We ran HSE06 on the Sn_{Zn}–Ag_{Zn} pair in zinc oxide (charge +2, spin 1/2, about C1 symmetry, nucleus: Ag with 4 O at 2.03 to 2.51 Å, part of the defect and with the most spin) (remark: transition-metal guests' couplings missed their lab check; the orbital term is left out, and may be large) and found that its isotropic component of the silver-107 hyperfine tensor is 80.8 MHz and its b(¹⁰⁷Ag) (A∥ = a + 2b) is 27.5 MHz.